First-principles data

## MgHgZn2Te4 (R3m), neutral Zn-on-Mg antisite, 32-atom cell, from the pure elements
DFT-HSE06 results
remark: doubtful: it includes the strain energy of another functional's geometry
formation energy E_f: 0.83 eV

## KInTe₂ (I-42d)
DFT-HSE06 results
ρ: 4.091 g/cc
average nearest-neighbour interatomic distance: 2.973 Å
a: 8.060 Å
average distance between In and its 4 nearest neighbours: 2.794 Å

## MnCo3Al4 (P4/mmm)
PET-OMat-S (machine-learned potential) results
lowest Γ-point phonon frequency excluding acoustic modes (imaginary reported as negative): 125.0 1/cm

## Cs2RuF2Br4 (I4/mmm)
DFT-PBEsol results
atomic volume: 31.4 Å³ per atom

## Hf₂GeSiO₈ (Cmmm), neutral O vacancy (next to 1 Ge, 1 Hf and 1 Si), 24 atoms per supercell
DFT-r2SCAN results
mean outward relaxation of the nearest neighbours around the defect: 0.082 Å
maximum host-atom displacement: 0.665 Å

## Hf₂TiVO₈ (Imm2)
DFT (LDA) results
remark: doubtful: it includes the strain energy of another functional's geometry
E_f: -3.41 eV/atom

## Ag₃Ga₂ (R-3)
HISS results
calculated band gap E_g: 0.00 eV

## Ag₄CuIn (P4/mmm)
DFT (LDA) results
remark: doubtful: it includes the strain energy of another functional's geometry
E_f: 0.05 eV/atom

## In₂Ga₅As₂Sb₅ (Imm2), neutral As on the Sb site (next to 4 Ga), supercell size: 28 atoms, reference: pure elements
r2SCAN+SOC results
remark: doubtful: it includes the strain energy of another functional's geometry
formation energy E_f: -0.21 eV

## ordered NbS₀.₅Se₁.₅ (P-6m2), neutral Se vacancy (site 3 of 3), 36 atoms per supercell
HSE06+D3(BJ) results
DOS within ~0.4 eV of E_F: 0.572 states/eV per atom

## AuB (Fmmm)
DFT-r2SCAN results
DOS within ~0.4 eV of E_F: 0.247 states/eV per atom

## AuCrTe₂ (R-3m), (10-10) face, t_film = 10.3 Å
DFT-HSE06 results
remark: doubtful: this k-mesh is coarse for a metal
vacuum work function: 5.03 eV